| Compound | Space group | System | Theory | Remark | Result |
|---|---|---|---|---|---|
| Ge-substituted InAs (F-43m, In-site dopant fraction 6.25%, dopant concentration 1.1×10²¹ cm⁻³) | - | ordered neutral dopants, r2SCAN+rVV10 lattice parameters of the pristine host, spin-orbit coupling neglected | TASK on r2SCAN geometries | not checked against measurements | free-electron count per dopant 1 |
| the gas-phase dissociation CuCl(PF3)⁻ → Cu(PF3) + Cl⁻ | - | - | ωB97M-V//ωB97X-D3(BJ) | not checked against measurements | dissociation energy D_0 2.36 eV |
| [In(HO2)(H2O)5]²⁺ in aqueous solution | - | octahedral, singlet, ligand bound by 1 O, protonated at O; ligand, in any protonation state: peroxide | ωB97M-V/SMD//B3LYP-D4 with no outer waters | - | highest occupied orbital eigenvalue εH -10.024 eV; energy of the lowest unoccupied molecular orbital (which may be diffuse) -0.066 eV; solvation free energy (continuum model) -1016.8 kJ mol⁻¹; dipole moment μ about the centre of mass 13.27 D |
| vacuum-separated ZrO2 (001) slab containing 6 cation planes and constructed from the non-centrosymmetric orthorhombic structure (space group Pca2_1) | - | polar c direction, ε∥ = +3% (biaxial), both faces bare, their signs taken from the polarization as cut | HSE06 on r2SCAN+rVV10 geometries | not checked against measurements; the film left that phase as it relaxed, and what it became depends on the search | (E_slab − N·E_bulk)/(2A), with E_bulk at the same strain as the slab 1.146 J/m²; excess energy over the strain-free bulk monoclinic polymorph (P21/c) 481.1 meV per cation; E_vac at the face with positive polarisation charge referenced to E_vac at the face with negative polarisation charge -0.01 eV |
| gaseous COF2 | - | name: carbonyl fluoride | r2SCAN-D4//ωB97X-D3(BJ) | not checked against measurements | adiabatic electron affinity (EA_a) 0.20 eV; vertical detachment energy of the anion 2.08 eV |
| Cu | Fm-3m | Mo-N pair (Mo on Cu's site and interstitial N), 108-site supercell | RPBE on rescaled r2SCAN geometries | not checked against measurements; only an order of magnitude, with no vibrational entropy | log10 of the equilibrium association constant K = [XY]/([X][Y]) in dilute solution at 100 °C (pair and free-solute concentrations per host atom) 19.8; log10 of the equilibrium association constant K = [XY]/([X][Y]) in dilute solution at 400 °C (pair and free-solute concentrations per host atom) 11.3 |
| gaseous VOCl⁺ | - | cation of: chlorooxovanadium | ωB97M-V//ωB97X-D3(BJ) | - | spin multiplicity of the lowest electronic state 2 |
| Y adsorbed on free-standing single-layer 2H-MoS2 | - | - | rev-vdW-DF2 | a further charge may be stable | most stable charge state for EF at midgap 1 e |